Calculated properties

Q: What does r2SCAN+rVV10 give for a single Mo adatom on the Os(0001) surface?
A: The shortest distance to an Os atom at the most stable adsorption site is 2.40 Å, the adsorption height at the most stable site, measured from the clean surface's topmost atom is 1.80 Å, the Bader charge in the most favourable adsorption site is 0.56 e, the magnitude of the Hirshfeld atomic spin population N↑ − N↓ of the adatom at the minimum-energy site is 0.00 μB and the hcp-site energy referenced to the fcc site is -0.477 eV.